With r²SCAN+rVV10, we obtain for the etch step (*O)Si(CH3)3 + HF(g) + NH3(g) → *OH + NH3(g) + SiF(CH3)3(g) (HF breaking the last Si-O back bond, with NH3 as the proton's relay) on α-cristobalite SiO$_{2}$(101) with 2.4 -OSi(CH3)3 nm⁻² and 2.4 OH nm⁻² (1.63 nm² cell) a lower bound on the transition state's imaginary frequency of 229 cm-1.
With r²SCAN+rVV10, we obtain for the reaction SiH3Cl(g) → SiH2Cl* + H* (dissociative adsorption) at the two atoms of one dimer (bare Si and bare Si) on otherwise Cl-terminated Si(001)-(2×1) (2.36 nm² cell) (remark: so low a frequency is only rough) a lower bound on the transition state's imaginary frequency of 106 cm-1.